corundum (Al₂O₃), interstitial carbon, net spin 0 μB at charge +2 and 1 μB at charge +1, in a metastable form at charge +2 by HISS (remark: the same atoms are lower as another defect; one charge is never the lowest (negative U); from an extrapolated curve; such values missed their lab check) => relaxation energy (charge +1, from the geometry of charge +2) 5.64 eV, Huang Rhys factor (charge +1, from the geometry of charge +2) 93
Si in Fd-3m, slip by 1/2[1-10] on (111), in the glide set by PBEsol on r2SCAN geometries (remark: not checked against measurements) => unstable stacking fault energy (relaxed only along the normal) 4293 mJ/m²
low-density amorphous InGaZnO₄ (5.24 g/cm³), O atom (bonded to 3 In and 1 Zn; 3.68 Å from the defect) at an O vacancy (charge 0; the missing O was bonded to 1 In, 1 Ga and 1 Zn; nearest metals Ga at 1.5 Å, In at 1.9 Å, Zn at 3.0 Å, Zn at 3.4 Å and Zn at 3.7 Å) by LAK on r2SCAN geometries (remark: such values missed their lab check; a learned potential made the glass) => quadrupole coupling C_Q of ¹⁷O 3.37 MHz
gas-phase reaction HfCp2Cl2 + HOSiH2OSiH2OH → Hf(OSiH2OSiH2OH)CpCl2 + CpH, path: direct proton transfer from the second OH; second reactant: a molecular model of a pair of neighbouring silanols; surface modeled: silica by PW6B95-D3(BJ)//ωB97X-D3(BJ) (remark: not checked against measurements; part of the path wasn't followed, so the barrier may be higher; a far lower saddle may exist) => transition-state enthalpy at 298 K (relative to the separated reactants, singlet path, step 2 of 2) 19.0 kJ/mol
bulk SiGe (F-43m) in which 0.926% of the germanium sites are occupied by aluminum (impurity density 2.2×10²⁰ cm⁻³), ordered alloy, periodic array of neutral dopants, at the undoped r2SCAN lattice, no spin-orbit coupling by DFT (r2SCAN) (remark: not checked against measurements) => Fermi level below the valence band edge (undoped host with as many holes in rigid bands) 0.137 eV, density of states at the Fermi level (undoped host with as many holes in rigid bands) 2.5e+21 per eV per cm³
gas-phase dissociative electron attachment e⁻ + Pd(allyl)F → PdF + allyl⁻ by PBE0-D3(BJ)//ωB97X-D3(BJ) (remark: not checked against measurements) => thermochemical threshold energy at 0 K 2.31 eV
o-HfO₂ in Pca2₁, complex formed by titanium incorporated on the hafnium sublattice and nitrogen incorporated on the oxygen sublattice, in its lowest form at each charge by hybrid DFT (HSE06) (remark: not checked against measurements) => relaxation volume (charge +3, Fermi level at the valence band top) 1.4 Å³, relaxation volume (charge +3, Fermi level at the conduction band bottom) 5.6 Å³, slope of the formation energy with tensile biaxial strain in the (001) plane (charge +3, Fermi level at the valence band top) -14 meV/%, slope of the formation energy with tensile strain under uniaxial stress along [100] (charge +3, Fermi level at the valence band top) -24 meV/%
3C-SiC in F-43m, iridium incorporated on the silicon sublattice, charge +1 by hybrid DFT (HSE06) (remark: from a small supercell, whose images affect the defect strongly) => on-site force constant of Ir (in any direction) 24.4 eV/Å²
α-MoTe₂, interstitial zinc by r2SCAN+rVV10 with HSE06 band edges (remark: a further charge may be stable; a lower state may be missing) => highest stable charge 2 e, lowest stable charge 0.00 e
IrIn₂ in Fddd, r2SCAN structure, axes a < b < c by LAK => ballistic conductance per area (across the (001) plane) 0.473 ×10¹⁵ S/m², ballistic conductance per area (across the (100) plane) 0.591 ×10¹⁵ S/m², ballistic conductance per area (across the (010) plane) 0.478 ×10¹⁵ S/m², ballistic conductance per area (across the (110) plane) 0.555 ×10¹⁵ S/m², ballistic conductance per area (across the (101) plane) 0.582 ×10¹⁵ S/m², ballistic conductance per area (across the (011) plane) 0.482 ×10¹⁵ S/m²
Zr₃Cu₄Ge₂ in P-62m, r2SCAN structure by HSE06 + Boltzmann transport with a constant mean free path (remark: not checked against measurements) => transverse orbital magnetoresistance Δρ/ρ (averaged over three axes, with field times mean free path at 100 T nm) 2.5 %, transverse orbital magnetoresistance Δρ/ρ (averaged over three axes, with field times mean free path at 1000 T nm) 77 %, longitudinal orbital magnetoresistance Δρ/ρ (averaged over three axes, with field times mean free path at 100 T nm) 0.79 %, longitudinal orbital magnetoresistance Δρ/ρ (averaged over three axes, with field times mean free path at 1000 T nm) 10 %
metathesis reaction WOCl₄ + SiH₂Cl₂ → WH(O)Cl₃ + SiHCl₃ in the gas phase by r2SCAN-D4//ωB97X-D3(BJ) (remark: not checked against measurements) => activation enthalpy at 298 K (from separated reactants, singlet path) 74.1 kJ/mol
clean (110) facet of Mo, reaction HfCl4 → HfCl3* + Cl* at a full inhibitor layer of 3-hexyne (bound by hexyne → C6H9* + ½ H2; 3.3 per nm²), less one molecule per cell,, 1.54 nm² cell by r2SCAN+rVV10 (remark: not checked against measurements; the top may be a constrained point on the way into the layer) => transition-state energy (relative to the separated reactants) -0.35 eV, shift of the transition-state energy by the inhibitor (inhibited less uninhibited surface, each at its best site) 2.83 eV
(2×2)-O/Ru(0001) (1/4 ML O, hcp) with an additional 4.0 Cl nm⁻² adsorbed, removal of one surface atom as RuO2Cl2(g), 1.01 nm² cell by rev-vdW-DF2//r2SCAN+rVV10 (remark: not checked against measurements; a rebuilt layer, which a real surface needn't reach; an upper bound) => removal energy (at the easiest site found, with any ligands taken from the surface) 8.48 eV
the aqueous equilibrium [VOCl(OH)(H2O)3]⁺ + Cl⁻ + H⁺ ⇌ [VOCl2(H2O)3]⁺ + H2O by r2SCAN-D4/SMD//B3LYP-D4 with no outer waters and a literature proton hydration energy (remark: not checked against measurements, and ωB97M-V/SMD's mean absolute error on binding constants is 8.1 log units) => log10 of the equilibrium constant at 25 °C -1.2
ordered Hf₀.₅Zr₀.₅O₂ in Pc, oxygen vacancy, polar orthorhombic phase, Hf and Zr in alternate (001) planes, charge -1, spin 1/2, on the O site with 2 Hf and 2 Zr at a mean 2.19 Å, about C1 symmetry, nucleus: Hf with 6 O at 2.04 to 2.23 Å, 3.39 Å from the atom with the most spin by r2SCAN on HSE06 geometries => net spin on the atom (in its Voronoi cell) 0.116 electrons